{"compound": "CH3CH2I(ad) → C2H5(ad) + I(ad) on EtCp/Mo(110) (EtCp precoverage 2.3 × 10¹⁴ cm⁻²)", "system": "supercell area of 1.75 nm²", "method": "r²SCAN+rVV10//rev-vdW-DF2", "remark": "the same calculation in rev-vdW-DF2 missed its lab check on clean surfaces' barriers; the barrier may be too high, as the path starts above the reactants' lowest state; the barrier may be too low, as DFT didn't follow the whole path", "intrinsic activation energy of the surface step, from the adsorbed reactant [eV]": 0.28, "reverse activation energy relative to the separately adsorbed products [eV]": 2.43}
{"compound": "the reaction AlCl* → Al* + Cl* on Al-terminated D023-ZrAl3(110)", "method": "r²SCAN+rVV10//rev-vdW-DF2", "remark": "the same calculation in rev-vdW-DF2 missed its lab check", "intrinsic activation energy of the surface step, from the adsorbed reactant [eV]": 0.42, "apparent activation barrier, referenced to the gas-phase reactant [eV]": -1.92}
{"compound": "C54-TiSi2(111) surface step SiH3Cl(a) → SiH2Cl(a) + H(a) (Si-terminated, 10.3 CH3/nm² preadsorbed)", "system": "supercell area of 1.36 nm²", "method": "rev-vdW-DF2", "remark": "this method missed its lab check on clean surfaces' barriers; the surface itself rearranges; the layer rearranges into a lower form than its reference; the layer has a lower arrangement that the search missed; counts from the reactant's rearranged layer; the top may be too high, as its layer is in a higher form than the reactant's; may include a further rebuilding of the surface; the barrier may be too low, as DFT didn't follow the whole path", "intrinsic activation energy of the surface step, from the adsorbed reactant [eV]": 1.90}
{"compound": "HBr* to Br* + H* step over Si-terminated tetragonal MoSi2(112) pre-covered by Br at 6.5 per nm²", "system": "supercell area of 1.24 nm²", "method": "optB88-vdW//rev-vdW-DF2", "remark": "the same calculation in rev-vdW-DF2 missed its lab check on clean surfaces' barriers; the surface itself rearranges; the layer has a lower arrangement that the search missed", "intrinsic activation energy of the surface step, from the adsorbed reactant [eV]": 0.46}
{"compound": "bond-breaking step that turns adsorbed CH2CC into adsorbed CHCC plus hydrogen adatom on Si/Ti-terminated Ti5Si3(0001)", "method": "rev-vdW-DF2", "remark": "this method missed its lab check; the program warned about an electronic state", "intrinsic activation energy of the surface step, from the adsorbed reactant [eV]": 0.92}
{"compound": "elementary step NH3(ad) → NH2(ad) + H(ad) on acac-modified Ir(211) (ligand density 1.6 nm⁻²)", "system": "1.82 nm² cell, acac: acetylacetonate", "method": "RPBE//rev-vdW-DF2", "remark": "the layer rearranges into a lower form than its reference; the layer has a lower arrangement that the search missed; counts from the reactant's rearranged layer; the search may have missed a lower arrangement of the layer", "intrinsic activation energy of the surface step, from the adsorbed reactant [eV]": 1.16}
{"compound": "H2O2(ads) → OOH(ads) + H(ads) on Rh(111) at a CH2CHCH2 precoverage of 3.0 nm⁻²", "system": "supercell area of 1.01 nm²", "method": "optB88-vdW//rev-vdW-DF2", "remark": "the same calculation in rev-vdW-DF2 missed its lab check on clean surfaces' barriers; a reactant or product has no intact minimum", "intrinsic activation energy of the surface step, from the adsorbed reactant [eV]": 0.50}
{"compound": "reaction NiCp(NO)* → Ni(NO)* + (Cp)* on Si-terminated NiSi2(111) precovered with 2.6 N(CH3)2 per nm²", "system": "supercell area of 1.15 nm²", "method": "r²SCAN+rVV10//rev-vdW-DF2", "remark": "the same calculation in rev-vdW-DF2 missed its lab check on clean surfaces' barriers", "intrinsic activation energy of the surface step, from the adsorbed reactant [eV]": 0.46, "apparent activation barrier, referenced to the gas-phase reactant [eV]": -1.04, "difference in gas-referenced transition-state energy between the covered and clean surfaces (covered − clean) [eV]": 0.42}
{"compound": "reaction SiHCl3* → SiCl3* + H* on Ni-terminated δ-Ni2Si(100) (b < a < c) with 22.9 Ni per nm² preadsorbed", "system": "supercell area of 1.05 nm²", "method": "optB88-vdW//rev-vdW-DF2", "remark": "the same calculation in rev-vdW-DF2 missed its lab check on clean surfaces' barriers; an adsorbed state may be short-lived; it may split as it lands; the saddle is mainly another motion than the bond's breaking", "intrinsic activation energy of the surface step, from the adsorbed reactant [eV]": 0.03}
{"compound": "decomposition of SiCl2* to SiCl* + Cl* over silicon-terminated Mo3Si(110) with preadsorbed fluorine (14.8 atoms/nm²)", "system": "supercell area of 1.35 nm²", "method": "r²SCAN+rVV10//rev-vdW-DF2", "remark": "the same calculation in rev-vdW-DF2 missed its lab check on clean surfaces' barriers; the surface itself rearranges; the layer rearranges into a lower form than its reference; the layer has a lower arrangement that the search missed; the barrier may be too high, as the path starts above the reactants' lowest state; counts from the reactant's rearranged layer; the top may be too high, as its layer is in a higher form than the reactant's; may include a further rebuilding of the surface; only an estimate, as no saddle converged", "intrinsic activation energy of the surface step, from the adsorbed reactant [eV]": 1.08}
{"compound": "the reaction RuCl2(CO)3* → RuCl2(CO)2* + CO* on Ru/Si-terminated CsCl-type RuSi(110) precovered with 10.3 H per nm²", "system": "0.97 nm² cell", "method": "optB88-vdW//rev-vdW-DF2", "remark": "the same calculation in rev-vdW-DF2 missed its lab check on clean surfaces' barriers", "intrinsic activation energy of the surface step, from the adsorbed reactant [eV]": 0.36, "apparent activation barrier, referenced to the gas-phase reactant [eV]": -1.56, "difference in gas-referenced transition-state energy between the covered and clean surfaces (covered − clean) [eV]": 1.09}
{"compound": "the reaction Al(CH3CH(CH2)CH3)2(Cp)* → Al(CH3CH(CH2)CH3)2* + (Cp)* on Al/Ir-terminated IrAl(110)", "method": "rev-vdW-DF2", "remark": "this method missed its lab check; an adsorbate's ring lies on the surface, and has nearly left its metal", "intrinsic activation energy of the surface step, from the adsorbed reactant [eV]": 0.38}
{"compound": "reaction MoH2Cp2* → MoHCp2* + H* on Si-terminated Mo5Si3(110)", "method": "r²SCAN+rVV10//rev-vdW-DF2", "remark": "the same calculation in rev-vdW-DF2 missed its lab check", "intrinsic activation energy of the surface step, from the adsorbed reactant [eV]": 0.25, "apparent activation barrier, referenced to the gas-phase reactant [eV]": -1.46}
{"compound": "reaction CoCp(CO)2* → Co(CO)2* + (Cp)* on Co/Si-terminated CoSi(100) precovered with 6.4 Cl per nm²", "system": "supercell area of 1.56 nm²", "method": "RPBE//rev-vdW-DF2", "remark": "the surface itself rearranges; the layer rearranges into a higher form than its reference, and a lower one may exist; DFT didn't follow the whole path; the reactant is unbound in this method, so this means little", "intrinsic activation energy of the surface step, from the adsorbed reactant [eV]": 1.72}
{"compound": "the reaction AlH(CH3)2* → AlH(CH3)* + CH3* on Al/Ni-terminated NiAl(110) precovered with 3.7 (Cp) per nm²", "system": "1.64 nm² cell", "method": "RPBE//rev-vdW-DF2", "remark": "the layer rearranges into a higher form than its reference, and a lower one may exist; the barrier may be far too high, as the path may not begin at the reactant's lowest pose", "intrinsic activation energy of the surface step, from the adsorbed reactant [eV]": 1.03}
{"compound": "reaction Ti(N(CH3)2)2Cl2* → Ti(CH3NCH2)(N(CH3)2)Cl2* + H* on Al-terminated Al3Ti(110) precovered with 2.9 N(CH3)2 per nm²", "system": "supercell area of 1.4 nm²", "method": "r²SCAN+rVV10//rev-vdW-DF2", "remark": "the same calculation in rev-vdW-DF2 missed its lab check on clean surfaces' barriers; the layer rearranges into a higher form than its reference, and a lower one may exist; may include the slab's own magnetism; the program warned about an electronic state", "intrinsic activation energy of the surface step, from the adsorbed reactant [eV]": 1.40}
{"compound": "reaction CH4* → CH3* + H* on Al-terminated γ-TiAl(110) precovered with 10.2 CH3 per nm²", "system": "supercell area of 1.37 nm²", "method": "RPBE//rev-vdW-DF2", "remark": "the surface itself rearranges; the layer rearranges into a lower form than its reference; the layer has a lower arrangement that the search missed; counts from the reactant's rearranged layer; may include a further rebuilding of the surface", "intrinsic activation energy of the surface step, from the adsorbed reactant [eV]": 3.00}
{"compound": "the reaction SiH3SiH2SiH2* → SiH3SiH2* + SiH2* on Si-terminated HfSi(210) (axes b < c < a)", "method": "r²SCAN+rVV10//rev-vdW-DF2", "remark": "the same calculation in rev-vdW-DF2 missed its lab check; an adsorbate has partly split; the saddle has no imaginary mode on a rigid slab", "intrinsic activation energy of the surface step, from the adsorbed reactant [eV]": 0.25}
{"compound": "reaction AlH3(N(CH3)3)* → AlH3* + N(CH3)3* on Al-terminated Al3Ta(110) precovered with 15.1 F per nm²", "system": "supercell area of 1.4 nm²", "method": "optB88-vdW//rev-vdW-DF2", "remark": "the same calculation in rev-vdW-DF2 missed its lab check on clean surfaces' barriers; the surface itself rearranges; the layer rearranges into a lower form than its reference; an adsorbed state may be short-lived; the layer has a lower arrangement that the search missed; counts from the reactant's rearranged layer; the top may be too high, as its layer is in a higher form than the reactant's; the search may have missed a lower arrangement of the layer; may include a further rebuilding of the surface; only an estimate, as no saddle converged", "intrinsic activation energy of the surface step, from the adsorbed reactant [eV]": 0.68}
{"compound": "surface reaction RhCl3(ads) → RhCl2(ads) + Cl(ads) on Al/Rh-terminated RhAl(110) initially covered with CH3 at 7.9 per nm²", "system": "supercell area of 1.01 nm²", "method": "optB88-vdW//rev-vdW-DF2", "remark": "the same calculation in rev-vdW-DF2 missed its lab check on clean surfaces' barriers; an adsorbed state may be short-lived", "intrinsic activation energy of the surface step, from the adsorbed reactant [eV]": 0.39}
{"compound": "CF* decomposition to C* and F* over nitrogen-covered Ru(0001) (5.9 N adatoms per nm²)", "system": "supercell area of 1.02 nm²", "method": "r²SCAN+rVV10//rev-vdW-DF2", "remark": "the same calculation in rev-vdW-DF2 missed its lab check on clean surfaces' barriers", "intrinsic activation energy of the surface step, from the adsorbed reactant [eV]": 1.56, "reverse activation energy relative to the separately adsorbed products [eV]": 1.19, "difference in gas-referenced transition-state energy between the covered and clean surfaces (covered − clean) [eV]": 1.19}
{"compound": "reaction Ru(dmbd)(CO)3* → Ru(dmbd)(CO)2* + CO* on Al-terminated RuAl(100) precovered with 1.2 dmbd per nm²", "system": "1.61 nm² cell, dmbd: 2,3-dimethylbutadiene", "method": "r²SCAN+rVV10//rev-vdW-DF2", "remark": "the same calculation in rev-vdW-DF2 missed its lab check on clean surfaces' barriers; the barrier may be far too high, as the path may not begin at the reactant's lowest pose; the saddle has no imaginary mode on a rigid slab", "intrinsic activation energy of the surface step, from the adsorbed reactant [eV]": 0.97}
{"compound": "bond-breaking step that turns adsorbed SiF2 into adsorbed SiF plus fluorine adatom on Co/Si-terminated CoSi2(110)", "method": "r²SCAN+rVV10//rev-vdW-DF2", "remark": "the same calculation in rev-vdW-DF2 missed its lab check", "intrinsic activation energy of the surface step, from the adsorbed reactant [eV]": 0.78, "apparent activation barrier, referenced to the gas-phase reactant [eV]": -1.67}
{"compound": "SiHCl3* → SiCl3* + H* on Cl-precovered Ni/Si-terminated NiSi(111) (6.9 Cl/nm²)", "system": "supercell area of 1.16 nm²", "method": "rev-vdW-DF2", "remark": "this method missed its lab check on clean surfaces' barriers; the barrier may be too high, as the path starts above the reactants' lowest state; the layer rearranges into a higher form than its reference, and a lower one may exist", "intrinsic activation energy of the surface step, from the adsorbed reactant [eV]": 1.10, "apparent activation barrier, referenced to the gas-phase reactant [eV]": 0.72}
{"compound": "H loss from cyclic CH2CH2CH2CH2CH2* to cyclic CH2CH2CH2CH2CH* and adsorbed H on Al-terminated Ni2Al3(10-11)", "method": "r²SCAN+rVV10//rev-vdW-DF2", "remark": "the same calculation in rev-vdW-DF2 missed its lab check", "intrinsic activation energy of the surface step, from the adsorbed reactant [eV]": 1.00, "apparent activation barrier, referenced to the gas-phase reactant [eV]": 0.59}
{"compound": "surface reaction SiICH3* → SiCH3* + I* over ZrSi2(021), Si-terminated, axes c < a < b", "method": "RPBE//rev-vdW-DF2", "intrinsic activation energy of the surface step, from the adsorbed reactant [eV]": 0.23}
{"compound": "bond-breaking step that turns adsorbed CH3CCH into adsorbed CH3CC plus hydrogen adatom on Hf/N-terminated HfN(100)", "method": "r²SCAN+rVV10//rev-vdW-DF2", "remark": "the same calculation in rev-vdW-DF2 missed its lab check", "intrinsic activation energy of the surface step, from the adsorbed reactant [eV]": 0.96, "apparent activation barrier, referenced to the gas-phase reactant [eV]": -1.14}
{"compound": "Pt(111): PtO(acac)* -> PtO* + acac*", "system": "acac: acetylacetonate", "method": "RPBE//rev-vdW-DF2", "intrinsic activation energy of the surface step, from the adsorbed reactant [eV]": 0.97}
{"compound": "adsorbed CHNH2 → adsorbed CHNH + adsorbed H on η2-CuAl(001) with Al/Cu termination, lattice axes labelled so that b < c < a", "method": "r²SCAN+rVV10//rev-vdW-DF2", "remark": "the same calculation in rev-vdW-DF2 missed its lab check", "intrinsic activation energy of the surface step, from the adsorbed reactant [eV]": 1.08}
{"compound": "reaction SiH2Cl2* → SiHCl2* + H* on Si-terminated IrSi(011) (axes b < a < c) precovered with 2.5 CH2CHCH2 per nm²", "system": "supercell area of 1.57 nm²", "method": "r²SCAN+rVV10//rev-vdW-DF2", "remark": "the same calculation in rev-vdW-DF2 missed its lab check on clean surfaces' barriers", "intrinsic activation energy of the surface step, from the adsorbed reactant [eV]": 0.73, "reverse activation energy relative to the separately adsorbed products [eV]": 2.54, "apparent activation barrier, referenced to the gas-phase reactant [eV]": 0.34, "difference in gas-referenced transition-state energy between the covered and clean surfaces (covered − clean) [eV]": 0.85}
{"compound": "reaction Al(iPr-amd)I* → AlI* + iPr-amd* on Al/Cu-terminated θ-CuAl2(101)", "system": "iPr-amd: N,N'-diisopropylacetamidinate", "method": "r²SCAN+rVV10//rev-vdW-DF2", "remark": "the same calculation in rev-vdW-DF2 missed its lab check", "intrinsic activation energy of the surface step, from the adsorbed reactant [eV]": 1.38}
{"compound": "reaction Al(CH3)2Cl* → Al(CH3)Cl* + CH3* on Al/Sc-terminated Al3Sc(111) precovered with 8.6 CH3 per nm²", "system": "supercell area of 1.16 nm²", "method": "rev-vdW-DF2", "remark": "this method missed its lab check on clean surfaces' barriers", "intrinsic activation energy of the surface step, from the adsorbed reactant [eV]": 2.18, "apparent activation barrier, referenced to the gas-phase reactant [eV]": 1.54}